MgZn5O6(10-10) (#157), 4.9 Å thick layer
functional: MACE-MPA-0 (machine-learned potential)
surface energy σ: 0.96 J m⁻²